Crystal, Space group, System, Method, "p-type power factor anisotropy at 600 K (AMSET, best-axis peak over worst-axis value at the same doping)", Maximum p-type thermoelectric figure of merit at 600 K (assumed κL), Deformation potential constant for holes [eV], ε∞ (AMSET input)
ordered GeSe0.5S0.5, Pmc2_1, "temperature: 600, carriers: holes, doping: 19", DFT (r2SCAN), 3.1, 0.57, 2.8, 11.8